Simulation summary

Ga4Se3S (space group Pmc21), P substituting for Se (site 3 of 3), 1 in 12 by r²SCAN+rVV10 → ΔE_sub 1.68 eV
Pb2SnS2Se (space group P-3m1), Sb substituting for Se, 1 in 4 by r²SCAN+rVV10+SOC (remark: doubtful: it includes the strain energy of another functional's geometry) → ΔE_sub 1.64 eV
H2P2ZrO6, N_{O} defect in a sheet, 1 in 18 by SevenNet-0+D3(BJ) (machine-learned potential) → ΔE_sub 4.64 eV
Si2GeSn (space group Ama2, no. 40), C_{Ge} defect, 1 in 8 by MS-B86bl (remark: doubtful: it includes the strain energy of another functional's geometry) → ΔE_sub 1.95 eV
Cd10SSe5Te4 (space group P1, no. 1), As_{Te} defect (site 1 of 4), 1 in 8 by DFT-r2SCAN → ΔE_sub 1.42 eV
Ta4Nb5 (space group P-3m1, no. 164), Pb_{Ta} defect (next to 8 Nb), 1 in 16 by r²SCAN+rVV10 (remark: doubtful: it includes the strain energy of another functional's geometry) → ΔE_sub 0.36 eV
Hf2Ga2Al (space group P4/mbm, no. 127), Sc_{Hf} defect, 1 in 16 by DFT-r2SCAN → ΔE_sub -0.54 eV
Ag5Al6 (space group C2/m), Cd substituting for Al (next to 2 Ag and 10 Al), 1 in 18 by DFT-HSE06 (remark: doubtful: it includes the strain energy of another functional's geometry) → ΔE_sub 0.57 eV